Simulation summary

Calculations on the reaction N(CH3)2* → CH3NCH2* + H* on W(110) with harmonic transition-state theory on rev-vdW-DF2 (remark: this method missed its lab check on barriers) yield a log10 of the forward rate constant in s⁻¹ (200 °C) of 8.7, a log10 of the forward rate constant in s⁻¹ (300 °C) of 9.4, a log10 of the forward rate constant in s⁻¹ (400 °C) of 9.9 and a log10 of the backward rate constant in s⁻¹ (300 °C, per site at unit coverages) of 0.4.
With harmonic transition-state theory on RPBE//rev-vdW-DF2, we obtain for the surface reaction IrCl₃(ads) + SiH₃(ads) → IrCl₂(ads) + SiH₃Cl(ads) on Si-terminated IrSi(011) (lattice parameters b < a < c) (remark: a bond is so stretched that an adsorbate may be little more than its pieces; the path may rise further; the path may not begin at the reactant's pose; only an estimate, as no saddle converged) a log10 of the forward rate constant in s⁻¹ (200 °C, per site at unit coverages) of 9.3, a log10 of the forward rate constant in s⁻¹ (300 °C, per site at unit coverages) of 10.3 and a log10 of the forward rate constant in s⁻¹ (400 °C, per site at unit coverages) of 11.1.